compound & symmetry & system & method & result \\
\hline
tantalum tungsten molybdenum arsenide TaW$_{10}$Mo$_{3}$As & No. 129 & - & DFT-r2SCAN & ρ 16.50 g/cm³; formation energy with respect to competing phases 44 meV atom⁻¹; total density of states (TDOS) at E$_{F}$ 0.44 per eV per atom \\
In$_{2}$TeS$_{4}$ & No. 87 & - & DFT-HSE06 & calculated E$_{g}$^dir 2.71 eV; calculated band gap including spin-orbit coupling 2.42 eV \\
Cd$_{3}$SiO$_{4}$F$_{2}$ & No. 62 & substitutional Br on the F site (Br$_{F}$) & r²SCAN, against HSE06's band edges & depth of the donor charge transition level from the CBM 2.89 eV; energy separation between the deepest defect level and the nearest band edge 0.81 eV \\
titanium ruthenium antimonide Ti$_{6}$Ru$_{8}$Sb$_{3}$ & No. 156 & - & DFT-r2SCAN & ρ 9.15 g/cm³; formation energy with respect to competing phases 13 meV atom⁻¹; energy of cohesion 5.75 eV per atom; total density of states (TDOS) at E$_{F}$ 0.37 per eV per atom \\
Cs10Mg7Zn3As10 & Pmm2 & - & DFT-HSE06 & calculated E$_{g}$^dir 1.29 eV; calculated band gap including spin-orbit coupling 1.15 eV \\
tantalum rhenium carbide Ta$_{3}$Re$_{2}$C & No. 213 & (2 1 1) slab & DFT-r2SCAN & γ$_{surf}$ 3.02 J/m2 \\
Pd$_{15}$Mn$_{8}$Ge$_{8}$F & No. 216 & - & DFT-r2SCAN & cell volume per atom 14.8 Å3/atom \\
cubic BP & - & - & diffusion Monte Carlo on cohesion (with LDA's fixed nodes, against r²SCAN) & DMC correction to the cohesive energy -0.06 eV per atom \\